formula	space group	system	functional	remark	result
layered hexagonal (held flat) Al0.75Sc0.25N with La on 16.7% of the cation sites	-	clamped to the wurtzite phase's (0001) plane at -2% biaxial strain, one quasi-random Al28Sc12La8N48 cell	DFT (r2SCAN)	not checked against measurements	energy relative to the wurtzite film 374.3 meV per formula unit
hydroxylated alpha-Al2O3 (0001) carrying 15.3 × 10¹⁴ bridging OH/cm²	-	band of the bend of OH bonded to two Al (the highest in wavenumber of 3 such; one mode per cell) at the reacting site after the step O-H* + Hf(OMe)4 → O-Hf(OMe)3* + MeOH, 1.4 nm² surface cell	DFT (PBEsol)	not checked against measurements; the product may have lower forms; rough, from few k-points	infrared intensity (per cell, summed over both in-plane directions) 89 km/mol
4H-SiC	P63mc	interstitial Fe, 4H polytype, charge +2, no free-carrier scattering, averaged over directions	PBEsol (partly with r2SCAN force constants) + T-matrix and Boltzmann transport	the same calculation in r2SCAN missed its lab check on dopants that give free carriers; the defect's scattering is probably a little low	lattice thermal conductivity at 300 K (1e17 defects/cm³) 425 W/(m K); lattice thermal conductivity at 300 K (1e18 defects/cm³) 418 W/(m K); lattice thermal conductivity at 300 K (1e19 defects/cm³) 367 W/(m K); lattice thermal conductivity at 300 K (1e20 defects/cm³) 208 W/(m K); lattice thermal conductivity at 300 K (1e21 defects/cm³) 80.4 W/(m K)
tetragonal CuAl2	I4/mcm	tungsten diffusion via vacancies, on the Al sublattice, in a pair with one Al vacancy	optB86b-vdW on r2SCAN geometries	the same calculation in r2SCAN missed its lab check	activation energy of diffusion at a fixed vacancy concentration 0.88 eV
yttrium–scandium co-doped tetragonal HfO2 (P42/nmc), on 6.25% and 6.25% of cation sites respectively, with 3.12% of O sites vacant as compensation	-	fully relaxed, single Hf28Y2Sc2O62 SQS	DFT (LDA)	not checked against measurements; the tetragonal cell is distorted, and is tetragonal only on average	mean optical permittivity 5.07
Ir dissolved interstitially in a-SiCN:H with 39% H	-	charge state +1, averaged over cells	DD-PBE0 on r2SCAN geometries	not checked against measurements; the glass is a bond-switching model; a lower path may be missing	barrier to migrate 10 Å from its lowest site 4.20 eV
glassy InGaZnO4	-	O atom (bonded to 1 Ga and 3 Zn; to 1 Ga and 2 Zn without the defect; 2.98 Å from the defect) at an O vacancy (charge 0; the missing O was bonded to 2 In and 1 Zn; nearest metals Zn at 1.7 Å, In at 1.8 Å, In at 2.2 Å, Zn at 2.7 Å and Zn at 3.1 Å)	LAK on r2SCAN geometries	such values missed their lab check; a learned potential made the glass	quadrupole coupling C_Q of ¹⁷O 3.31 MHz
ligand dissociation step Al(N(CH3)2)(CH3)_ads → Al(CH3)_ads + N(CH3)2_ads on the Al-terminated Al3Ta(110) slab	-	-	r2SCAN+rVV10//rev-vdW-DF2	the same calculation in rev-vdW-DF2 missed its lab check	activation barrier from the adsorbed reactant 1.04 eV
bare (110)-oriented tungsten surface	-	C atom (bonded to 3 H and N; one of 2 alike) of intact adsorbed SiMe3(NMe2), adsorbed at an areal density of 0.88/nm²	r2SCAN ΔSCF on r2SCAN+rVV10 geometries	its lab check passed, but had no case like this	core-level C 1s binding energy (from the Fermi level, calibrated to one measured line) 285.74 eV
interstitial O2 molecule in amorphous In-Ga-Zn oxide (In:Ga:Zn = 3:1:2)	-	EF = E_CBM, with respect to O2(g), site bordering a void, geometry at charge 0: spin-triplet O2, both O atoms without metal bonds	DD-PBE0	a learned potential made the glass; not checked against measurements, and a related check on crystals missed; without dispersion; one site in one model; includes a lasting rearrangement of the glass	formation energy (charge -1) 0.15 eV; formation energy (charge -2) -0.45 eV
(0001) face of beta-Si3N4 bearing 6.0 NH2 and 6.0 NH species per square nanometre	-	intact adsorbed NbCl5, adsorbed at an areal density of 0.67/nm²	r2SCAN on r2SCAN+rVV10 geometries	-	shift of the vacuum level by the adsorbate (relative to the adsorbate-free surface) 1.11 eV
aqueous conversion of [Cu(C6H5N3)(H2O)5]²⁺ (octahedral, doublet, ligand bound by 1 ring N, protonated at ring N) to [Cu(C6H5N3)(H2O)4]²⁺ (square pyramidal, doublet, ligand bound by 1 ring N, protonated at ring N)	-	balanced by liquid water; ligand, in any protonation state: benzotriazole	ωB97M-V/SMD//B3LYP-D4 with no outer waters	not checked against measurements; a structure keeps a stray imaginary mode	standard Gibbs energy change at 25 °C 5.8 kJ/mol
the reaction MoO2Cl2* → MoO2Cl* + Cl* on Si-terminated Mo5Si3(110)	-	-	rev-vdW-DF2	the barrier may be too low, as DFT didn't follow the whole path; it probably has a faster way to split	Mo-Cl distance in the transition state (breaking bond) 3.15 Å; magnitude of the transition state's imaginary frequency (rigid slab) 50 cm-1; net Bader charge on the adsorbate in the transition state -2.34 e; zero-point correction to the forward barrier -0.03 eV
perovskite SrTiO3 supercell of 4 formula units with 2 Sr replaced by Y and another 1 Sr removed	-	Pm-symmetry configuration, lowest in energy of those found, stress σ = 0, pseudocubic directions with c ≥ b ≥ a	DFT (PBEsol)	not checked against measurements; omits the quantum motion that keeps real SrTiO3 non-polar; includes local shifts around the defects	mean polar displacement of Ti along a 0.043 Å; mean polar displacement of Ti along b 0.146 Å; mean polar displacement of Ti along c 0.000 Å
the gas-phase dissociative electron attachment e⁻ + V(OH) → V⁻ + OH	-	-	r2SCAN-D4//ωB97X-D3(BJ)	not checked against measurements	thermochemical threshold energy at 0 K 4.05 eV
amorphous In-Zn-O with In:Zn = 1:1	-	Zn atom (bonded to 4 O at 1.93 to 2.07 Å), pristine, quenched model 3	r2SCAN with semicore states	such values missed their lab check; a learned potential made the glass	quadrupole coupling C_Q of ⁶⁷Zn 15.8 MHz